{"formula": "HfZrO4", "sg": "Pc", "case": "N on O's site next to Si on Hf's site, polar orthorhombic phase, Hf and Zr in alternate (001) planes, charge 0, spin 1/2, on the O site with 2 Hf and 1 Zr at a mean 2.11 Å, about C1 symmetry", "xc": "PBEsol on HSE06 geometries", "remark": "this charge is never the stable one", "total net spin on hafnium atoms [electrons]": 0.01, "total net spin on nitrogen atoms [electrons]": 0.76, "total net spin on oxygen atoms [electrons]": 0.24, "total net spin on silicon atoms [electrons]": -0.01, "total net spin on zirconium atoms [electrons]": 0.00}
{"formula": "bixbyite In2O3", "case": "Se_O, net spin 1 μB at charge +1 and 0 μB at charge 0", "xc": "HISS", "remark": "one charge is never the lowest (negative U); such values missed their lab check", "vertical emission energy for radiative electron capture at charge state +1 [eV]": 0.32, "vertical defect-to-conduction-band transition energy, initial charge 0 [eV]": 2.85}
{"formula": "ZrSiO4", "sg": "I41/amd", "case": "La_Zr, net spin 2 μB at charge +1 and 1 μB at charge 0", "xc": "hybrid DFT (HSE06)", "configuration-coordinate difference ΔQ between the q = +1 and q = 0 equilibrium geometries [amu^½ Å]": 2.12, "largest atomic displacement between the +1 and 0 charge states [Å]": 0.19}
{"formula": "AlCl3F on Al3Ta(110) with Al termination and an F precoverage of 8.6 per nm²", "case": "1.4 nm² cell", "xc": "RPBE//rev-vdW-DF2", "remark": "the same calculation in rev-vdW-DF2 missed its lab check on clean surfaces; the surface itself rearranges; an adsorbed state may be short-lived", "formation energy referenced to solid Al and gas-phase HCl, HF and H2 [eV]": -5.40}
{"formula": "RhO adsorbed on Rh(100)", "xc": "rev-vdW-DF2", "shortest adsorbate-surface Rh-Rh bond length [Å]": 2.52, "d(O_ads–Rh_surf), shortest [Å]": 2.00, "rhodium–oxygen bond length in the adsorbate [Å]": 1.95}
{"formula": "α-cristobalite SiO2(101) slab with Si-H coverage of 4.9/nm²", "case": "O atom (bonded to O and Si of the surface) of adsorbed atomic O, coverage 0.61 per nm²", "xc": "r²SCAN ΔSCF on r²SCAN+rVV10 geometries", "remark": "its lab check passed, but had no case like this; at best metastable, as a reacted form is lower; a bond of the surface opens", "O 1s initial-state shift vs. the substrate line [eV]": 1.50}
{"formula": "heavily phosphorus-doped ZnSe (F-43m, 1.4×10²¹ dopant atoms/cm³ on 6.25% of the selenium sites)", "case": "periodic array of neutral dopants, at the undoped r2SCAN lattice, no spin-orbit coupling", "xc": "TASK on r²SCAN geometries", "remark": "the same calculation in HSE06 missed its lab check", "theoretical Δ(E_C − E_V) of the pristine host with the same density p of jellium-compensated holes [eV]": 0.046, "optical gap widening in a charged cell of the undoped host with as many holes and a uniform negative background [eV]": 0.470, "optical effective mass m*_opt of the dopant-free host with as many holes and a uniform neutralizing background [m_0]": 0.723, "bare plasma frequency ω_p of the pristine host at equal hole density in a uniform neutralising background [eV]": 1.62}
{"formula": "bond-breaking step Si2H6* → SiH3SiH2* + H* on iodine-precovered molybdenum (110), 6.2 I nm⁻²", "case": "1.12 nm² cell", "xc": "harmonic transition-state theory on rev-vdW-DF2", "remark": "this method missed its lab check on clean surfaces' barriers; it may split as it lands; the saddle is mainly another motion than the bond's breaking; may be too fast, as any rise to the separated fragments isn't counted; a reactant or product has no intact minimum", "lg(k_fwd/s⁻¹) at 200 °C": 10.2, "lg(k_fwd/s⁻¹) at 300 °C": 10.3, "lg(k_fwd/s⁻¹) at 400 °C": 10.4}
{"formula": "single Co adatom on a single pseudomorphic layer of Zn on Cu(100)", "xc": "RPBE", "remark": "not checked against measurements; a lower site may have been missed; the adatom is metastable, as it's lower once it enters or rearranges the surface; the adatom is partly embedded, or the surface buckles under it; the added element's arrangement is assumed", "minimum activation energy for surface diffusion by hopping [eV]": 0.436, "E_a (exchange mechanism, adatom with surface atom) [eV]": 0.396}
{"formula": "amorphous phase of In-Ga-Zn-O with 1:4:1 cation stoichiometry", "case": "O atom (bonded to 3 Ga and 1 Zn; 3.15 Å from the defect) at an O vacancy (charge 0; the missing O was bonded to 1 In and 3 Ga; nearest metals Ga at 1.5 Å, Ga at 2.0 Å, Ga at 2.4 Å, In at 2.5 Å and Ga at 3.2 Å)", "xc": "DFT (r2SCAN)", "remark": "such values missed their lab check; a learned potential made the glass", "¹⁷O quadrupolar coupling constant C_Q [MHz]": 2.47, "η (EFG)": 0.27}
{"formula": "ScF3(100) at its fivefold site", "case": "reaction Sc(CH3COO)3* → Sc vacancy + Sc(CH3COO)3(g) at a top Sc atom (originally bonded to 5 F), 1.62 nm² cell", "xc": "r²SCAN+rVV10", "remark": "not checked against measurements; a state may be metastable; includes a rearrangement of the surface; the vacancy's form may be peculiar to r2SCAN+rVV10", "desorption energy of the etching product [eV]": 5.74}
{"formula": "cubic InP", "sg": "F-43m", "case": "Au_In, in its lowest form at each charge", "xc": "hybrid DFT (HSE06)", "(-1/-2) charge transition level above the VBM [eV]": 0.84, "pressure coefficient of ε(-1/-2) − E_V [meV/GPa]": 13, "rate of change with pressure of E_C − E_T for the (-1/-2) level [meV/GPa]": 76}
{"formula": "the first intermediate in the aqueous cleavage of the Ge-O bond of Ge(OH)3-OGe(OH)3 (a cluster model of GeO2) by water", "case": "6 further explicit waters, in pure water, associative path; at this point: adduct", "xc": "ωB97M-V/SMD//B3LYP-D4", "Wiberg bond index of the Ge–O bond to the leaving group": 0.68, "IAO net charge q(Ge) of the central atom [e]": 1.73, "IAO partial charge of the leaving oxygen atom [e]": -0.92}
{"formula": "a rearranged form of hydroxylated tetragonal SrTiO3(001), SrO-ended, with OH that bridge two Sr and lattice OH, after replacing 1.7 OH per nm² by F", "case": "1.21 nm² cell", "xc": "r²SCAN+rVV10", "remark": "from a provisional projection", "arithmetic mean of the F-Sr ICOHP over added F atoms bonded to 2 Sr [eV]": -0.95, "avg. F-Sr bond order from ICOBI, added F on 2 Sr": 0.11}
{"formula": "bare Ir(111)", "case": "band of the in-plane vibration of H bonded to three Ir (the lower in wavenumber of 2 such; one mode per cell) at the reacting site before the step NMe2* + H* → HNMe2 (earlier: HNMe2 dissociates at a bond to H), 1.0 nm² cell", "xc": "DFT (PBEsol)", "remark": "not checked against measurements", "IR band intensity per simulation cell (electric field along the surface normal) [km/mol]": 0.0}
{"formula": "BP (F-43m) with Ge on 3.12% of the P sites (1.3×10²¹ cm⁻³)", "case": "periodic array of neutral dopants, at the undoped r2SCAN lattice, no spin-orbit coupling", "xc": "TASK on r²SCAN geometries", "remark": "the same calculation in HSE06 missed its lab check", "theoretical Δ(E_C − E_V) of the pristine host with the same density p of jellium-compensated holes [eV]": 0.020, "optical effective mass m*_opt of the dopant-free host with as many holes and a uniform neutralizing background [m_0]": 0.374, "bare plasma frequency ω_p of the pristine host at equal hole density in a uniform neutralising background [eV]": 2.22}